Computed values

HSE06+D3(BJ)-ATM run on W4MoS10 [Cm] finished: theoretical E_g = 1.39 eV
PBEsol run on Co3Ni3S4Sn4 [#8] finished: electronic DOS in a window of about ±0.4 eV centered on the Fermi energy = 0.631 states/eV per atom
PBEsol run on Si4H, sheet, with Cl for the outermost H finished: E_vac − E_CBM = 4.95 eV
LDA run on Mo2SSe7W2 [#8], P_Se center (site 7 of 7), 1/14 substitution (remark: doubtful: it includes the strain energy of another functional's geometry) finished: energy of substitution = 1.13 eV